DFT results

According to phonons alone in PBEsol, at 300 K, Nb2BAs (P63/mmc) has an electron mean free path at 300 K of 9.2 nm. At the r2SCAN+rVV10 level, Sr3GaN3 (No. 176) shows a me* of 0.24 m₀. At the derived from G₀W₀@r2SCAN level, cristobalite-like germanium diselenide (No. 122) shows a distance of the one-shot GW band gap from 1.7 eV of 1.08 eV. According to the Bethe-Salpeter equation (on r2SCAN's bands), K2Ga2Sb2O7 (P-3) (gap: G0W0) has a BSE binding energy of the lowest singlet exciton of 1.031 eV, an energy offset ΔE of the lowest optically bright exciton from the lowest singlet state of 0.000 meV, an energy difference ΔE between the first non-dark singlet state and the lowest singlet state of 0.000 meV, a total oscillator strength of the lowest bright exciton of 4.38 per nm³, an oscillator strength of the first bright exciton along its strongest polarization direction of 6.6 per nm³ and an energy of the lowest singlet exciton relative to the lowest triplet of 641.6 meV. At the HSE06 level, tungsten oxytribromide (No. 71) shows a theoretical smallest direct gap of 1.23 eV. According to r2SCAN, TiMoBAs (No. 164) has a mean atomic volume of 13.9 Å^3/atom. At the r2SCAN level, K2AuH2 (No. 139) shows a bulk resistivity at room temperature of 55.3 micro-ohm cm. According to PBEsol, LiCaHg (No. 187) has a mean atomic volume of 24.4 Å^3/atom. At the HSE06 level, Tl2CaZnF6 (No. 225) shows a formation energy from the elements of -2.68 eV/atom. According to r2SCAN, As8O4 (No. 121) has a mean atomic volume of 21.7 Å^3/atom. According to PBE, LiCu2P2 (I4/mmm) has a net spin moment of 0.00 μB/atom. Experiment gives SiO2 (crystalline silica) a density of 2.66 g/cm³. Experiment gives SiO2 (phase not stated) a cohesive energy of 6.24 eV per atom (atomization enthalpy at 298 K, from measured heats, thermochemical cycle). According to r2SCAN+rVV10, silica (No. 104) has a density of 2.31 g/cc and an E_coh of 6.53 eV/atom. According to r2SCAN+rVV10, Ba2MgH6 (No. 164) has a mean atomic volume of 13.9 Å^3/atom. According to r2SCAN, B2 LiTl has a density of 8.57 g/cc, an E_compound − E_competing phases of -27 meV per atom, an E_coh of 2.08 eV/atom and a N(EF) of 0.33 per eV per atom. As measured, PbTiO3 (P4mm) has an electronic permittivity of 7 (300 K). According to HSE06, lead titanate (No. 63) has a high-frequency relative permittivity of 4.57, a frequency of the lowest-lying optic mode at the zone centre of -113 cm^-1 and a highest zone-centre vibrational frequency including the LO shift of 902 cm^-1. According to r2SCAN+D4, WC-type zirconium monotelluride has a density of 7.55 g/cc, an E_compound − E_competing phases of -46 meV per atom and a N(EF) of 0.12 per eV per atom. At the r2SCAN level, KBiTi2O6 (No. 107) shows a mean atomic volume of 13.0 Å^3/atom. According to PBEsol, BaGaSn (No. 194) has a density of 5.90 g/cc and a N(EF) of 0.49 per eV per atom. According to r2SCAN, Cs3Ga8Pb (I-4m2) has a net spin moment of 0.00 μB/atom. According to r2SCAN+rVV10, Sn2(BO3)Cl (No. 150) has a formation energy from the elements of -1.80 eV/atom. At the scattering in proportion to the density of states in r2SCAN with spin-orbit coupling level, CsNbI6 (No. 216) shows a Seebeck coefficient S at 600 K and zero doping for a scattering rate proportional to the density of states of 253 μV K⁻¹, a Seebeck coefficient at 600 K and an electron concentration of 10²¹ cm⁻³ with a scattering rate proportional to the density of states of -97 μV K⁻¹ and a thermopower at 600 K for hole doping of 10²¹ cm⁻³ in the DOS scattering model of 72 μV K⁻¹. According to HSE06, neodymium dititanate (No. 139) (remark: 4f levels left out) has a theoretical smallest direct gap of 3.99 eV. According to r2SCAN+D4, GaSeBr4Cl3 (No. 160) has a net spin moment of 0.00 μB/atom. At the r2SCAN, at 300 K with vibrations level, RuSbAs (No. 31) shows a r2SCAN volume at 300 K including vibrational effects of 19.29 Å^3/atom.